Calculated properties

Task: estimate the DFT-PBEsol result for a sheet of ordered FeS₀.₅Se₀.₅ (+3% uniaxial strain along the shortest lattice vector).
Answer: lattice constant a 3.723 Å, cell parameter along the b axis 7.073 Å, ⟨dNN⟩ 2.166 Å, distance between the outermost atomic planes 2.765 Å, longest Fe–neighbour distance in the first coordination sphere 2.592 Å and in-plane transverse strain -1.447 %

Q: What does PBE+D3(BJ) give for ZrSeTe (P-6m2) (+1% uniaxial strain along [11-20])?
A: The mean transverse normal strain is -0.442 %.

Q: What does DFT-r2SCAN give for NaOH (Pbcm) (remark: doubtful: it includes the strain energy of another functional's geometry)?
A: The formation energy is -1.5 eV per atom.
In the lab, NaOH (Cmcm) shows a formation enthalpy of -425.61 kJ/mol (298.15 K).

Q: What does DFT-PBE give for NiCu (Fdd2)?
A: The highest spin magnetic moment among all atomic sites is 0.224 Bohr magnetons.

Task: estimate the DFT-PBE result for NaAu3S2 (C2/m).
Answer: theoretical lowest direct band-gap energy E_dir 1.197 eV

Q: What does DFT-r2SCAN give for ReSeTe (P-6m2) (remark: doubtful: it includes the strain energy of another functional's geometry)?
A: The formation energy is 0.0 eV per atom.

Q: What does DFT-PBEsol give for CoNiSi₂ (Pmc2₁)?
A: The theoretical band-gap energy is 0.0 eV.

Task: estimate the MACE-MPA-0 (machine-learned potential) result for L12 PtAu₃ (Pm-3m) (+0.5% uniaxial deformation along [111]).
Answer: atomic volume 17 Å³ per atom

Task: estimate the SevenNet-l3i5 (machine-learned potential) result for Heusler AuCuZn2 (Fm-3m) (-2% uniaxial strain along [111]).
Answer: strain energy Es 1.228 meV/atom and longitudinal stress in uniaxial tension (+) or compression (−) -1.411 GPa

Task: estimate the DFT-r2SCAN result for IrCo₃Si₄ (R3) (ε = +2% along [0001], all other strain components zero).
Answer: lowest q = 0 optical phonon frequency ν_opt (minus sign if imaginary) 132.1 cm-1

Task: estimate the DFT-PBE result for CsInCl₂ (Cmcm).
Answer: theoretical lowest direct band-gap energy E_dir 1.979 eV

Task: estimate the SevenNet-0 (machine-learned potential) result for Cu₃Al (Pmmm).
Answer: atomic volume 12 Å³ per atom